Computed values

Compound; Symmetry; Case; Theory; Remark; Result
an extra Ni atom in amorphous Y2O3; -; charge +3, Fermi level at mid-gap, mean over cells' lowest sites; DD-PBE0 on r2SCAN geometries; "not checked against measurements; a learned potential made the glass; the glass settled further in some cells"; dissolution energy with respect to a free Ni atom -1.25 eV
wurtzite aluminum nitride; P63mc; Zr_Al–N_i center, charge -1, spin 1/2, about C1 symmetry, nucleus: Al with 4 N at 1.76 to 1.91 Å, 3.36 Å from the atom with the most spin; r2SCAN on HSE06 geometries; "this charge is never the stable one; the isotropic part lacks core polarization"; "²⁷Al isotropic hyperfine coupling constant -18.6 MHz; ²⁷Al anisotropic hyperfine constant b (A∥ = a + 2b) 1.42 MHz"
C interstitial near the amorphous Al2O3/amorphous InGaZn4O7 interface; -; 3.5 Å into the amorphous InGaZn4O7 from interface 2, bonded to 3 O at charge +4, bonded to 1 In + 2 O at charge +2; DFT-r2SCAN; "one site in one model; one charge is only metastable; the glass itself may hold the carrier; includes a wider rearrangement of the stack; the same calculation in HSE06 missed its lab check"; thermodynamic transition level ε(+3/+2) relative to the valence band maximum of amorphous InGaZn4O7 -0.18 eV
Ga interstitial in a-HfO2; -; mean over cells' lowest sites; HSE06 on r2SCAN geometries; "not checked against measurements; a learned potential made the glass; charge or spin leaves the guest in some cells"; transition level ε(+1/0) measured from the VBM 4.32 eV